Formula & Symmetry & System & Method & Result \\
\hline
Al5As3Sb2 & Imm2 & +2% biaxial strain in the (001) plane & DFT (PBEsol) & wavenumber of the lowest-lying optical phonon at the Brillouin zone centre (negative if imaginary) 56.85 1/cm; directionally averaged lattice thermal conductivity κ_L at room temperature 25.44 W/m-K; directionally averaged lattice thermal conductivity at room temperature without isotope scattering 25.71 W/m-K \\
CdS & P4₂/mnm & uniaxial [110] strain of -1.2% & DFT (PBEsol) & wavenumber of the lowest-lying optical phonon at the Brillouin zone centre (negative if imaginary) 16.40 1/cm \\
CdMg4O5 & I-4m2 & - & MACE-MPA-0 (machine-learned potential) & wavenumber of the lowest-lying optical phonon at the Brillouin zone centre (negative if imaginary) 76.44 1/cm \\
Cs₂PbCl₂At₂ & I4/mmm & uniaxial [110] strain of -2% & r2SCAN meta-GGA & wavenumber of the lowest-lying optical phonon at the Brillouin zone centre (negative if imaginary) 21.49 1/cm; mean electronic dielectric constant ε_∞ 3.696; isotropically averaged refractive index n(λ → ∞) 1.923 \\
BaScZn₄ & Pmmm & - & HSE06 hybrid DFT & wavenumber of the lowest-lying optical phonon at the Brillouin zone centre (negative if imaginary) 72.71 1/cm \\
WGe₂ & I4/mmm & uniaxial [110] strain of -0.5% & optB88-vdW & wavenumber of the lowest-lying optical phonon at the Brillouin zone centre (negative if imaginary) 153.0 1/cm \\
ScBiS2 & P1 & - & DFT (PBEsol) & wavenumber of the lowest-lying optical phonon at the Brillouin zone centre (negative if imaginary) 38.35 1/cm \\
AlSb & P6₃/mmc & - & HSEsol & wavenumber of the lowest-lying optical phonon at the Brillouin zone centre (negative if imaginary) 111.2 1/cm \\